WMoS4 (P-6m2), +1.2% biaxial strain in the (0001) plane
functional: MACE-MPA-0+D3(BJ) (machine-learned potential)
elastic strain energy: 5.265 meV per atom
average in-plane normal stress (+ tensile, − compressive): 3.825 GPa

TlI, sheet, +1.5% biaxial strain in its plane
functional: DFT (PBEsol)
elastic strain energy: 2.288 meV per atom
avg. in-plane σ2D (tension > 0): 0.452 N/m

SiGe₇ (P4̄3m, No. 215), (111) plane strained biaxially by -1.6%
functional: DFT (PBEsol)
elastic strain energy: 6.603 meV per atom
average in-plane normal stress (+ tensile, − compressive): -2.967 GPa

CaGa2As2 (R-3m), +2% uniaxial strain along [11-20], other dimensions held
functional: DFT (PBE)
elastic strain energy: 2.885 meV per atom
uniaxial stress σ (positive in tension): 2.056 GPa

In₆TeS₅, 2D form, uniaxial strain of -1.5% parallel to the shortest primitive vector
functional: SevenNet-0 (machine-learned potential)
elastic strain energy: 0.902 meV per atom
uniaxial stress (tension positive): -0.572 N/m

In2O3 (Pbca), +1.5% biaxial strain in the (001) plane
functional: PET-MAD-S 1.6 (machine-learned potential)
elastic strain energy: 4.438 meV per atom
average in-plane normal stress (+ tensile, − compressive): 3.735 GPa

Sn₅Ge₇ (P3, No. 143), applied [0001]–[112̄0] shear of +1.2%
functional: GFN1-xTB (tight binding)
elastic strain energy: 0.259 meV per atom
shearing stress: 0.249 GPa

Zn₃PbSn₂P₆ (P4̄m2, No. 115), (100) plane strained biaxially by -3.6%
functional: DFT (PBE)
elastic strain energy: 26.16 meV per atom
average in-plane normal stress (+ tensile, − compressive): -4.976 GPa